Calculated properties

Formula, Space group, Case, Functional, Work function φ [eV]
ZnRhRuTi, F-43m, "(1 1 0)-oriented surface, film thickness 6.4 Å", r2SCAN+SOC, 4.61
Ir2SrSi2, P4/nmm, "(1 0 0)-oriented surface, film thickness 8.3 Å", HSE06, 3.66
RuK2Cl4Br2, I4/mmm, "(1 0 1)-oriented surface, film thickness 11.4 Å", LDA, 5.91
ordered Ta0.75Nb0.25P, Imm2, "(1 0 0)-oriented surface, film thickness 6.6 Å", LDA, 4.46
In2Sc3Mg, -, "(10-10) slab, ≈9-Å-thick layer, film plane {211} in the underlying cubic frame, outermost In exchanged for Pb", HSE06, 3.55
Y2MgSe3, I4/mmm, "(1 1 0)-oriented surface, film thickness 11.2 Å", PBEsol, 2.85
Bi2In6Au, P2/m, "(1 1 0)-oriented surface, film thickness 7.6 Å", PBEsol, 4.02
Rh2CaGeP, I4mm, "(1 0 0)-oriented surface, film thickness 4.0 Å", r2SCAN, 4.11
Ag8Y, I4/mmm, "(1 1 0)-oriented surface, film thickness 18.6 Å", r2SCAN, 4.15
AuSr6Ba2, Fm-3m, "(1 1 1)-oriented surface, film thickness 21.1 Å", PBEsol, 2.57
Pd2Te3, -, "(10-10) slab, ca. 11 Å thick", r2SCAN, 4.77
K2FrAs, Fm-3m, "(1 1 0)-oriented surface, film thickness 8.8 Å", PBEsol, 2.48